First-principles data

Task: estimate the DFT (r2SCAN) result for HfMo2 (Fd-3m) (-0.5% uniaxial strain along [110]).
Answer: crystallographic density D_x 11.47 g/cc, mean nearest-neighbour (NN) spacing 2.813 Å, shortest Hf–neighbor distance in the first coordination shell 3.118 Å, maximum first-shell Hf–neighbour separation r_max 3.271 Å and average transverse strain 0.169 %
Measurements on unstrained HfMo2 (phase not stated) find a density of 11.5 g/cm³ (approximate).

Q: What does PBE+D3(BJ) give for W2MoNbS8 (#187)?
A: The crystallographic density D_x is 6.382 g/cc, the mean nearest-neighbour (NN) spacing is 2.419 Å, the lattice parameter a is 3.188 Å, the c is 24.04 Å and the average Nb-site bond length (6 nearest neighbors) is 2.441 Å.